ZrTaRu(1 1 0) surface in I4mm, no. 107, slab thickness = 11.3 Å by HSE06 hybrid DFT => calculated band gap E_g 0.0 eV
Pd4AuCu in P4/mmm, (110) surface, 11.7 Å film by DFT (PBEsol) => DOS near E_F (about ±0.2 eV) 1.387 states/eV per atom
In3Ga3STe5 in Cm, no. 8 by HSE06+D3(BJ) (remark: doubtful: it includes the strain energy of another functional's geometry) => ΔE_f -0.4 eV atom⁻¹
Y6MoO12 in R-3, no. 148 by r2SCAN meta-GGA => cell parameter a 9.750 Å, unit-cell edge length c 9.327 Å
Li2Sc2Ti3RuO12 in P1, no. 1 by r2SCAN meta-GGA => D_calc 4.375 g/cm³, mean distance to the closest neighbouring atom 1.924 Å, cell parameter a 5.086 Å, length of lattice vector b 5.353 Å, unit-cell edge length c 7.535 Å, average bond length from Ti to its 6 closest atoms 1.976 Å
La3In2Ga2(0 0 1) surface in C2/m, no. 12, slab thickness = 7.8 Å by r2SCAN meta-GGA => γ_surf 0.9 J/m²
chromium diarsenide (CrAs2) in Pnn2, no. 34, Se-for-As substitution, 1 of 24 replaced by r2SCAN meta-GGA => cell parameter a 5.383 Å, length of lattice vector b 6.352 Å, unit-cell edge length c 3.136 Å, average distance from the impurity site to the 4 nearest atoms 2.501 Å, relative variation of the volume per atom 0.690 %
Ni2Al2Se5 in P-3m1, no. 164, sheet, layer number N = 1 by HSE06 hybrid DFT (remark: not the ground state; doubtful) => work function 3.9 eV
Mg2ScSn3, (100) film, t_film ≈ 9 Å, surface ∥ parent {110}_tet, In replacing the outermost Mg by HSE06 hybrid DFT => work function 4.0 eV
MgFe3O4 in Pm-3m, no. 221 by LAK => DOS near E_F (about ±0.4 eV) 0.600 states/eV per atom, electron spin polarization in an energy window around E_F -99.97 %, largest local spin magnetic moment μ_spin 3.690 μB
Ag2SnGeTe4 in Fmm2, neutral Sn vacancy, 32-atom cell, from the pure elements by optB88-vdW (remark: doubtful: it includes the strain energy of another functional's geometry) => ΔE_f 0.6 eV
Ta2Nb2MoP5 in P-6m2, no. 187, Bi-for-Ta substitution, 1 of 6 replaced by PET-MAD-S 1.6 (machine-learned potential) => substitutional energy 5.0 eV
Ag2HgSnSSe3 in Cm, Cd substituting for Hg, 1 in 4 by r²SCAN+D3(BJ)-ATM => calculated occupied-unoccupied gap 0.092 eV
Sr4Ti3O10 in I4/mmm, Ga substituting for Ti (site 2 of 2), 16.7% Ga by DFT (PBEsol) (remark: doubtful: the moment doesn't fit the electron count, so bands are partly filled on this k-mesh) => cell spin magnetic moment 0.684 μB, largest local spin magnetic moment μ_spin 0.074 μB
Mn3Si4 in I4/mmm, no. 139 by r2SCAN meta-GGA => DOS near E_F (about ±0.4 eV) 0.390 states/eV per atom, electron spin polarization in an energy window around E_F -55.47 %, largest local spin magnetic moment μ_spin 0.880 μB
Mo2P3 in P-6m2, no. 187 by r2SCAN meta-GGA => DOS near E_F (about ±0.4 eV) 0.200 states/eV per atom
ordered Sn0.25Ge0.75Se0.75Te0.25(11-20) surface in R3m, no. 160, slab thickness = 10.1 Å by DFT-LDA (remark: doubtful: it includes the strain energy of another functional's geometry) => γ_surf 0.5 J/m²
Ag4Zn in C2/m, no. 12 by HSEsol => calculated band gap E_g 0.0 eV
aluminium vanadate (AlVO4) in Pnc2, no. 30, Br-for-O substitution (next to 2 Al and 1 V), 1 of 16 replaced by r²SCAN+D3(BJ)-ATM => cell spin magnetic moment 1 μB
FeGaGe(0 1 0) surface in Fddd, no. 70, slab thickness = 8.5 Å by DFT (PBEsol) => work function 4.4 eV
TiFeCoSn(1 1 0) surface in F-43m, no. 216, slab thickness = 6.3 Å by DFT-LDA (remark: doubtful) => work function 4.8 eV
lanthanum cobalt oxyphosphide (LaCoPO) in P4/nmm, no. 129 by PET-OMat-S (machine-learned potential) => average volume per atom 16 Å^3/atom
ordered BeGeP0.5As1.5 in C2, no. 5 by HSE06 hybrid DFT => calculated maximum gap around the Fermi energy 1.385 eV, calculated occupied-unoccupied gap 1.385 eV
WSTe, Mo substituting for W (6-fold site) in a sheet, 1 in 12 by r²SCAN+D3(BJ) => electron affinity χ 3.8 eV
Mo2WZrS6Te2 in Cm, no. 8 by r²SCAN+D3(BJ) => D_calc 6.072 g/cm³, mean distance to the closest neighbouring atom 2.478 Å, cell parameter a 26.37 Å, length of lattice vector b 3.347 Å, unit-cell edge length c 5.811 Å, β (conventional cell) 102.7 deg
Ag2CuSbSe4(1 0 0) surface in I-42m, no. 121, slab thickness = 5.7 Å by HSE06 hybrid DFT (remark: doubtful: it includes the strain energy of another functional's geometry) => γ_surf 0.4 J/m²
RbKAuAs in Ama2, no. 40, Cd-for-Au substitution, 1 of 8 replaced by HSE06 hybrid DFT (remark: doubtful: the k-mesh, or the interpolation on it, may be too coarse) => calculated maximum gap around the Fermi energy 1.058 eV, cell spin magnetic moment 1 μB, largest local spin magnetic moment μ_spin 0.045 μB
ScZrRuCo(1 1 0) surface in F-43m, no. 216, slab thickness = 11.2 Å by BEEF-vdW => DOS near E_F (about ±0.2 eV) 0.778 states/eV per atom
ScIn2N3(11-20) surface in P3m1, no. 156, slab thickness = 3.5 Å by DFT (PBEsol) => calculated minimum direct band gap 1.379 eV
YPdGa(0 0 1) surface in Pnma, no. 62, slab thickness = 15.0 Å by DFT (PBEsol) => work function 3.2 eV
ordered Hg0.5Cd0.5S0.5Te0.5 in R3m, no. 160, neutral Te vacancy defect, 28-site supercell by B3LYP => calculated maximum gap around the Fermi energy 2.033 eV, calculated occupied-unoccupied gap 2.033 eV
ordered Mg0.4Cd0.6Se0.6Te0.4(11-20) surface in R3m, no. 160, slab thickness = 4.4 Å by HISS => calculated band gap E_g 3.4 eV